First-principles data

Compound, Symmetry, Case, Theory, Remark, Result
a Se vacancy with added F near the interface of h-BN on monolayer WSe2, -, 1.6 Å into the monolayer WSe2 from interface 1, TASK, one site in one model; shallow levels aren't counted; includes a wider rearrangement of the stack, charge state of lowest formation energy for EF at the WSe2 monolayer VBM 1 e; thermodynamically stable charge state q at EF = Ec of monolayer WSe2 0.00 e
Cu, Fm-3m, "cleavage through a sheet of Hf on Cu sites in the (100) plane, 3.92 Hf per nm² or 1 per 4 primitive cells of the plane, neutral cell, cut between atomic planes 1.79 Å apart", PBEsol on rescaled r2SCAN geometries, not checked against measurements, ideal work of separation to form two relaxed surfaces 3.60 J m-2